formula & symmetry & case & functional & remark & spin-up minus spin-down electron count in the atom's Voronoi cell [electrons] & N$_s$↑ − N$_s$↓ in the atom's PAW sphere [electrons] & p contribution to the site's PAW-sphere spin magnetisation [electrons] & integrated d spin density inside the atomic PAW sphere [electrons] \\
\hline
diamond cubic Si & Fd-3m & N on Si's site next to Pt on Si's site, charge 0, spin 1/2, about C1 symmetry, nucleus: Si with 4 Si at 2.35 to 2.37 Å, 5.96 Å from the atom with the most spin & hybrid DFT (HSE06) & this charge is never the stable one & 0.025 & 0.003 & 0.010 & 0.001 \\